Calculated properties

cubic TaRu$_{2}$Ge in Fm$\bar{3}$m, #225 / DFT-PBEsol / density of states N(E) averaged over approximately E$_{F}$ ± 0.2 eV: 1.345 states/eV per atom / avg. Fermi velocity v$_{F}$: 2.019 10⁵ m/s / orientationally averaged unscreened plasma frequency: 3.842 eV / product of resistivity and electron mean free path, averaged over directions: 9.988 10⁻¹⁶ Ω m²
tetragonal Ta$_{5}$Hg in P4/mmm, #123 / DFT (LDA) / density of states N(E) averaged over approximately E$_{F}$ ± 0.2 eV: 1.047 states/eV per atom
Ta2TiGeSi5 in C2 / DFT (LDA) / density of states N(E) averaged over approximately E$_{F}$ ± 0.2 eV: 0.250 states/eV per atom
tetragonal Mg$_{2}$Ni in I4/mcm, #140 / TPSS (remark: doubtful) / density of states N(E) averaged over approximately E$_{F}$ ± 0.2 eV: 0.339 states/eV per atom
cubic YB$_{6}$ in Pm$\bar{3}$m, #221 / hybrid DFT (HSE06) / density of states N(E) averaged over approximately E$_{F}$ ± 0.2 eV: 0.104 states/eV per atom
cubic WRu$_{3}$ in Pm$\bar{3}$m, #221 / DFT (LDA) / density of states N(E) averaged over approximately E$_{F}$ ± 0.2 eV: 0.885 states/eV per atom / avg. Fermi velocity v$_{F}$: 4.989 10⁵ m/s
hexagonal ScAl$_{2}$ in P6/mmm, #191 / hybrid DFT (HSE06) / density of states N(E) averaged over approximately E$_{F}$ ± 0.2 eV: 0.307 states/eV per atom / avg. Fermi velocity v$_{F}$: 6.966 10⁵ m/s
MgZrNi2 in Fm-3m / DFT-PBEsol / density of states N(E) averaged over approximately E$_{F}$ ± 0.2 eV: 0.707 states/eV per atom / avg. Fermi velocity v$_{F}$: 4.599 10⁵ m/s / orientationally averaged unscreened plasma frequency: 5.220 eV / product of resistivity and electron mean free path, averaged over directions: 8.766 10⁻¹⁶ Ω m²